wurtzite GaN (space group P63mc), O_N-Mg_Ga
functional: DFT-HSE06
remark: shallow levels aren't counted
stable charge state for all Fermi levels in the gap: 0 e

CuAu-I ordered InGaAs2 (space group P-4m2), Si on In's site next to Te on As's site, an ordered alloy
functional: DFT-HSE06
remark: shallow levels aren't counted
stable charge state for all Fermi levels in the gap: 2 e

wurtzite ZnO (space group P63mc), Al on Zn's site next to Na on Zn's site
functional: DFT-HSE06
remark: shallow levels aren't counted
stable charge state for all Fermi levels in the gap: 0 e

diamond-cubic Ge (space group Fd-3m), Sn_Ge-Si_Ge
functional: DFT-HSE06
remark: shallow levels aren't counted
stable charge state for all Fermi levels in the gap: 0 e

rutile GeO2 (space group P42/mnm), Sb on Ge's site next to Si on Ge's site
functional: DFT-HSE06
remark: shallow levels aren't counted
stable charge state for all Fermi levels in the gap: 1 e

beta-Ga2O3, Sn_Ga-Cl_O
functional: DFT-HSE06
remark: shallow levels aren't counted
stable charge state for all Fermi levels in the gap: 2 e

diamond cubic Si (space group Fd-3m), Ge_Si-Bi_Si
functional: DFT-HSE06
remark: shallow levels aren't counted
stable charge state for all Fermi levels in the gap: 1 e

3C-SiC (space group F-43m), P_Si-B_Si
functional: DFT-HSE06
remark: shallow levels aren't counted
stable charge state for all Fermi levels in the gap: 0 e

zinc-blende Si0.5Ge0.5, B_Ge-B_Ge, atomically ordered alloy
functional: DFT-HSE06
remark: shallow levels aren't counted
stable charge state for all Fermi levels in the gap: -2 e

bixbyite In2O3, Si_In
functional: DFT-HSE06
remark: shallow levels aren't counted
stable charge state for all Fermi levels in the gap: 1 e

ZB GaAs, Se_As-Se_As
functional: DFT-HSE06
remark: shallow levels aren't counted
stable charge state for all Fermi levels in the gap: 2 e

antiferrodistortive TiSrO3, Nb_Ti
functional: DFT-HSE06
remark: sensitive to the host's soft mode; the perfect host can distort, which the reference lacks; shallow levels aren't counted
stable charge state for all Fermi levels in the gap: 1 e

GaSb-I, Te_Sb-Ga_Sb
functional: DFT-HSE06
remark: shallow levels aren't counted
stable charge state for all Fermi levels in the gap: -1 e

zinc-blende InP (space group F-43m), C on P's site next to interstitial H
functional: DFT-HSE06
remark: shallow levels aren't counted
stable charge state for all Fermi levels in the gap: 0 e

monoclinic ZnGaInO4 (space group P2/m), F_O-Al_Ga, atomically ordered alloy
functional: DFT-HSE06
remark: shallow levels aren't counted
stable charge state for all Fermi levels in the gap: 1 e

anatase TiO2 (space group I41/amd), F_O
functional: DFT-HSE06
remark: shallow levels aren't counted
stable charge state for all Fermi levels in the gap: 1 e

Cu2O (space group Pn-3m), N on O's site next to Zn on Cu's site
functional: DFT-HSE06
remark: shallow levels aren't counted
stable charge state for all Fermi levels in the gap: 0 e